DFT results

## GaP (gallium phosphide), complex of cadmium on the gallium site and an interstitial hydrogen atom (Cd_{Ga}–H_{i}), charge -1, spin 1/2, about C3v symmetry, nucleus: Cd with 4 P at 2.50 to 2.68 Å, part of the defect, 4.18 Å from the atom with the most spin
HSE06 results
remark: this charge is never the stable one; the isotropic part lacks core polarization
principal ¹¹¹Cd hyperfine value (smallest in size): -1171 MHz
principal ¹¹¹Cd hyperfine value (middle in size): -1171 MHz
principal ¹¹¹Cd hyperfine value (largest in size): -1341 MHz

## aqueous Si–H oxidation of SiH(OH)2-H with HO2⁻ as the oxidizing agent, stepwise oxidative pathway, 1 M etchant, 3 added explicit waters
ωB97M-V/C-PCM//B3LYP-D4 results
remark: this method missed its lab check; probably too high, as this functional overestimates saddles with a long O-O bond
Gibbs energy of the second transition state relative to the separated reactants (H-O forms, Si-H breaks, O-O breaks and H transfer, 25 °C): 43.5 kJ/mol